Calculations on H2 adsorbed on a full inhibitor layer of ethanol (bound by EtOH + OH* → C2H5O* + H2O; 5.7 per nm²) on wurtzite CoO(0001) with 5.7 bridging OH per nm² (a model of cobalt's native oxide) (1.40 nm² cell) with r2SCAN+rVV10 (remark: includes a rearrangement of the surface; the reference surface relaxed to a lower form) yield a shortest distance from the molecule's H to the surface's Co of 2.70 Å and a sum of the Bader net atomic charges over the adsorbed molecule of -0.01 e.